DFT results

[r2SCAN+rVV10 shifted to the HSE06 gap] Tl2TiS3 in P21/m, monoclinic: calculated onset above band gap = 0.12 eV, onset of direct absorption at 10 per μm = 1.80 eV, direct absorption at 589 nm = 18 per μm, efficiency of an ideal solar cell 0.5 μm thick by direct absorption = 27.3 %